Compound; System; Method; Remark; Reaction threshold energy from thermochemistry at 0 K [eV]
gas-phase dissociative ionization e⁻ + Hf(NMe2)3(OH) → Hf(NMe2)2(OH) + NMe2⁺ + 2 e⁻; -; PBE0-D3(BJ)//ωB97X-D3(BJ); "not checked against measurements; a ground state's spin is unsure; the ion is taken intact, though it has a lower isomer"; 12.60
the gas-phase dissociative electron attachment e⁻ + HiPr-amd → CH3CHNC(CH3)NHCH(CH3)2⁻ + CH3; parent molecule: N,N'-diisopropylacetamidine; PBE0-D3(BJ)//ωB97X-D3(BJ); not checked against measurements; 3.07
gas-phase dissociative ionization e⁻ + SiCpF → SiCp⁺ + F + 2 e⁻; -; CCSD(T)//ωB97X-D3(BJ); not checked against measurements; 11.26
the gas-phase dissociative electron attachment e⁻ + SiF2Br2 → SiF2Br⁻ + Br; -; ωB97M-V//ωB97X-D3(BJ); not checked against measurements; 1.20
gas-phase dissociative electron attachment e⁻ + 1,3-C4H6 → CH2CHCHCH⁻ + H; parent molecule: 1,3-butadiene; r2SCAN-D4//ωB97X-D3(BJ); not checked against measurements; 3.61
reaction RuCl(CO)₄(g) + e⁻ → RuCl(CO)₃⁻(g) + CO(g); -; r2SCAN-D4//ωB97X-D3(BJ); not checked against measurements; -1.70
gas-phase dissociative electron attachment e⁻ + BCl2(NMe3) → BCl2⁻ + NMe3; -; r2SCAN-D4//ωB97X-D3(BJ); not checked against measurements; 0.32
gas-phase dissociative electron attachment e⁻ + MoCp(NH2)2 → MoCp(NH2)⁻ + NH2; -; B2GP-PLYP-D3(BJ)//ωB97X-D3(BJ); "not checked against measurements; a ground state's spin is unsure; spin-contaminated; an electronic state is unsure"; 2.98
gas-phase ion-pair formation e⁻ + MeN=CH2 → H2CN⁺ (rearranged) + CH3⁻ + e⁻; parent molecule: N-methylmethanimine; ωB97M-V//ωB97X-D3(BJ); not checked against measurements; 10.41
the gas-phase dissociative electron attachment e⁻ + WEtCl5 → WCl5⁻ + C2H5; -; r2SCAN-D4//ωB97X-D3(BJ); not checked against measurements; -2.20
gas-phase dissociative ionization e⁻ + MoCp(allyl) → MoCp + allyl⁺ + 2 e⁻; -; ωB97M-V//ωB97X-D3(BJ); "not checked against measurements; a ground state's spin is unsure"; 11.77
electron-impact dissociative attachment of InFCl₂ gas forming InCl₂ and F⁻; -; PBE0-D3(BJ)//ωB97X-D3(BJ); not checked against measurements; 1.08
the gas-phase dissociative ionization e⁻ + BH3(py) → BH3⁺ + pyridine + 2 e⁻; py: pyridine; CCSD(T)//ωB97X-D3(BJ); not checked against measurements; 13.34
electron-induced dipolar dissociation of gaseous AsOBr₃ into O⁻ and AsBr₃⁺; -; ωB97M-V//ωB97X-D3(BJ); not checked against measurements; 11.20
electron-impact dissociative attachment of TeCl₃ gas forming TeCl₂ and Cl⁻; -; CCSD(T)//ωB97X-D3(BJ); not checked against measurements; -2.03
O atom elimination from NbO(NH₂) upon gas-phase electron capture to leave the Nb(NH₂)⁻ anion; -; ωB97M-V//ωB97X-D3(BJ); not checked against measurements; 6.63
reaction AsH₂(SiH₃)(g) + e⁻ → AsH₂⁻(g) + SiH₃(g); -; r2SCAN-D4//ωB97X-D3(BJ); not checked against measurements; 1.46
electron-impact dissociative attachment of AsClBr₂ gas forming AsBr₂ and Cl⁻; -; PBE0-D3(BJ)//ωB97X-D3(BJ); not checked against measurements; -0.42
gas-phase electron-impact dissociative ionization SF₃Br + e⁻ → F⁺ + SF₂Br + 2e⁻; -; CCSD(T)//ωB97X-D3(BJ); not checked against measurements; 21.05
gas-phase dissociative electron attachment e⁻ + MoMeF4 → MoF4⁻ + CH3; -; PBE0-D3(BJ)//ωB97X-D3(BJ); not checked against measurements; -0.51
gas-phase dissociative electron attachment e⁻ + SiH(OMe)3 → Si(OMe)3⁻ + H; -; r2SCAN-D4//ωB97X-D3(BJ); not checked against measurements; 2.67
Br atom elimination from RhOBr upon gas-phase electron capture to leave the RhO⁻ anion; -; r2SCAN-D4//ωB97X-D3(BJ); not checked against measurements; 1.49
gas-phase dissociative electron attachment e⁻ + AlMe3(C2H4) → AlMe2(C2H4) + CH3⁻; -; PBE0-D3(BJ)//ωB97X-D3(BJ); not checked against measurements; 2.55
gas-phase dissociative electron attachment e⁻ + SiCpH3 → SiCpH2 + H⁻; -; PBE0-D3(BJ)//ωB97X-D3(BJ); not checked against measurements; 3.09
gas-phase dissociative ionization e⁻ + Cu(nacnac)(NH3) → Cu(NH3)⁺ + nacnac + 2 e⁻; nacnac: N,N'-dimethyl-2,4-pentanediiminato; B2GP-PLYP-D3(BJ)//ωB97X-D3(BJ); "not checked against measurements; spin-contaminated"; 9.81
the gas-phase dissociative ionization e⁻ + MoCp2(NH2) → MoCp(NH2)⁺ + Cp + 2 e⁻; -; ωB97M-V//ωB97X-D3(BJ); not checked against measurements; 9.52
gas-phase dissociative electron attachment e⁻ + HMe-amd → CH3NHC(CH3)NCH2 + H⁻; parent molecule: N,N'-dimethylacetamidine; PBE0-D3(BJ)//ωB97X-D3(BJ); not checked against measurements; 2.89
the gas-phase dissociative electron attachment e⁻ + TiF(NH3) → TiF⁻ + NH3; -; B2GP-PLYP-D3(BJ)//ωB97X-D3(BJ); "not checked against measurements; a ground state's spin is unsure"; 0.03
the gas-phase dissociative ionization e⁻ + AuMe3 → AuMe2 + CH3⁺ + 2 e⁻; -; r2SCAN-D4//ωB97X-D3(BJ); not checked against measurements; 11.72
gas-phase electron-impact dissociative ionization PtF₂ + e⁻ → F⁺ + PtF + 2e⁻; -; PBE0-D3(BJ)//ωB97X-D3(BJ); not checked against measurements; 21.94
gas-phase dissociative electron attachment e⁻ + SeH(OtBu) → Se(OtBu)⁻ + H; -; B2GP-PLYP-D3(BJ)//ωB97X-D3(BJ); not checked against measurements; 1.10
Cl atom elimination from SiCl₂(OH) upon gas-phase electron capture to leave the SiCl(OH)⁻ anion; -; B2GP-PLYP-D3(BJ)//ωB97X-D3(BJ); not checked against measurements; 2.30